SnZrSe$_{4}$ (P$\bar{3}$m1), substitutional Ti impurity at the Sn site, on 1 of 4 sublattice sites | PBE+D3(BJ) | calculated gap between filled and empty levels: 0.000 eV
MoWSe$_{2}$Te$_{2}$ (P3m1), neutral antisite Te on the Se sublattice (site 1 of 4), 48-site supercell, all Δμ = 0 relative to the elemental phases | r2SCAN (remark: doubtful: it includes the strain energy of another functional's geometry) | formation energy: 0.78 eV